Simulation summary

LDA run on ZrCd2 (space group Fd-3m), Au(Cd), site fraction 1/16 (remark: doubtful: it includes the strain energy of another functional's geometry) finished: substitution energy = -0.42 eV
PET-OMat-S (machine-learned potential) run on SnGeSi2O8 (space group Immm), Ta(Sn), site fraction 1/4 finished: substitution energy = -3.63 eV
PBEsol run on LaYO3 (space group P3m1), Cd substituting for Y, 1 in 6 finished: substitution energy = 8.17 eV
PBE+D3(BJ) run on In4TeSeS2 (space group P3m1), Bi substituting for Se, 1 in 4 finished: substitution energy = 1.95 eV